Computed values

Within GGA-PBEsol, MoW3Ir2Cu2 [C222] is found to have a mean density of states in a window of roughly ±0.4 eV centred on EF of 0.924 states/eV per atom, a modulus of rigidity (Hill average) of 85.02 GPa, a modulus of elasticity (Hill average) of 232.7 GPa, a highest zone-center phonon frequency of the computed cell of 228.2 1/cm, an energy of mixing ΔE_mix (reference states: W₂IrCu and Mo₂IrCu, both in space group I4/mmm) of -3.032 meV per atom and a Poisson's ratio from the Hill-averaged bulk and shear moduli of 0.368.
ZrTiTe6 [Pm] was studied in r²SCAN, where its mean density of states in a window of roughly ±0.4 eV centred on EF equals 0.281 states/eV per atom.